La5YS6 (space group C2/m) by DFT (r2SCAN) -> resistivity times mean free path along worst axis 13.1 ×10⁻¹⁶ Ω m²
Sc₂V₄Ge₃C₃ (space group C2/c, #15) by DFT (r2SCAN) -> resistivity times mean free path along worst axis 42.9 ×10⁻¹⁶ Ω m²